DFT results

Formula	Case	Functional	Remark	Result
ionizing electron–BF(OH)2 collision producing BF(OH) + OH⁺ + 2e in the gas phase	-	B2GP-PLYP-D3(BJ)//ωB97X-D3(BJ)	not checked against measurements	thermochemical threshold energy at 0 K 19.21 eV
porous OSG (SiCOH) with CH3/Si = 2/3 (Si27C18O45H54 cell)	reaction Si-CH3 + H2 → Si-H + CH4 of one molecule with one Si-CH3 bond, scission of a representative 1.84 Å bond, with 3 O and 1 C around the attacked silicon and 3 H and 1 Si around the leaving carbon, whose other bonds lie 111°, 111° and 112° from it	r2SCAN+rVV10	barely checked against measurements; the glass is a bond-switching model; other bonds change too; probably about 0.2 eV too low, to judge by coupled cluster on molecules	transition-state energy (relative to the free gas and the empty glass) 2.92 eV; activation barrier (from the molecule's lowest state beside the bond) 2.96 eV
isolated Li atom on suspended single-layer h-BN containing a hexavacancy whose 6 edge atoms are each passivated by one H	-	HSE06+rVV10 on r2SCAN+rVV10 geometries	not checked against measurements	barrier to pass through the sheet from where it lands 0.59 eV
one chlorine atom incorporated on the aluminum sublattice of RhAl at 2.2 Å below the Al/Rh-terminated (110) face	-	BEEF-vdW on rescaled rev-vdW-DF2 geometries	the same calculation in rev-vdW-DF2 missed its lab check on pure metals	substitution energy (Cl taken from gaseous HCl minus ½ H2, Al returned to solid Al) 5.62 eV; segregation energy (from the like site 4.3 Å deep, negative if this site is favored) -0.40 eV
diffusion of the interstitial O along the Σ3 (111)[1-10] symmetric tilt grain boundary in CsCl-type NiAl	-	DFT (PBEsol)	not checked against measurements	segregation energy from the same defect in bulk NiAl (negative if bound) -1.32 eV
wurtzite-phase Al0.67Sc0.33N (0001) layer between two grounded Ru (0001) contacts	ordered-alloy slab of 6 cation planes, minority cations forming zigzag chains, hcp Ru strained to be commensurate with the slab, abrupt single-domain approximation	r2SCAN+rVV10	not checked against measurements; the film is so thin that its interfaces distort its middle	out-of-plane polarization in the film's middle as a share of the bulk's 102 %
interstitial O in amorphous Ga2O3	at a site where it rests at charge 0 as a peroxide ion, with O bonded to Ga at 1.97 Å, Ga at 1.98 Å, and O bonded to Ga at 1.94 Å, Ga at 1.95 Å	HSE06 hybrid DFT	a learned potential made the glass; not checked against measurements, and a related check on crystals missed; a single hole may be bound too weakly; one site in one model	transition level below conduction band (0/-1) 1.28 eV; transition level below conduction band (-1/-2) 1.87 eV; transition level above valence band (0/-1) 2.30 eV; transition level above valence band (-1/-2) 1.71 eV
cubic diamond (C)	substitutional N dopant (NC), charge +1, defect conc. 1E20 cm-3, w/o free-carrier scattering	r2SCAN + T-matrix and Boltzmann transport	this method missed its lab check on dopants that give free carriers	reduction of the lattice thermal conductivity at 300 K 22 %; added thermal resistivity at 300 K 0.12 m K/kW